Simulation summary

We ran rVV10 on a sheet of ScBi4SbTe9 (Cm) (2 layers) (remark: doubtful) and found that its electron affinity χ is 4.88 eV.

When TlYSeTe (P$\bar{6}$m2) is calculated with DFT-PBEsol, the elastic modulus C$_{13}$ is 27.67 GPa, the elastic modulus C$_{33}$ is 72.13 GPa, the elastic modulus C$_{44}$ is 25.38 GPa, the polycrystalline Poisson's ratio ν (Hill average) is 0.267, the longitudinal sound velocity v$_l$ (polycrystalline) is 3.183 km/s and the polycrystalline shear wave velocity is 1.796 km/s.

We ran DFT-PBEsol on Al$_6$In$_3$B$_2$C (C2/m) and found that its avg. distance from C to its 6 NNs is 2.096 angstrom and its avg. distance from B to its 6 NNs is 2.156 angstrom.

When a neutral Sc antisite on the Cu site in AlZnCuSc (F$\bar{4}$3m) (supercell size: 32 atoms) is calculated with DFT-HSE06, the D(E) averaged from about 0.4 eV below to about 0.4 eV above E$_F$ is 0.349 states/eV per atom.